{"compound": "unsupported (010) nanosheet comprising 6 cationic layers of m-HfO2 (P21/c)", "system": "bare", "method": "r2SCAN+rVV10", "remark": "this method missed its lab check", "cation layer 1–2 spacing change vs. bulk (layer 1 at surface, avg. of both sides) [%]": -8.2, "cation layer 2–3 spacing change vs. bulk (layer 1 at surface, avg. of both sides) [%]": 2.0, "cation layer 3–4 spacing change vs. bulk (layer 1 at surface, avg. of both sides) [%]": -0.8}
{"compound": "t-ZrO2 (100) slab in vacuum (P42/nmc, 8 cation layers)", "system": "indexed on a 3.6 × 3.6 × 5.2 Å cell, with 3 × (O added as a peroxide) on each face per 37 Å² cell", "method": "r2SCAN+rVV10", "remark": "not checked against measurements; it may have no barrier to the lower form; only metastable", "cation layer 1–2 spacing change vs. bulk (layer 1 at surface, avg. of both sides) [%]": 5.6, "cation layer 2–3 spacing change vs. bulk (layer 1 at surface, avg. of both sides) [%]": -1.4, "cation layer 3–4 spacing change vs. bulk (layer 1 at surface, avg. of both sides) [%]": 0.2, "cation layer 4–5 spacing change vs. bulk (layer 1 at surface, avg. of both sides) [%]": 0.3}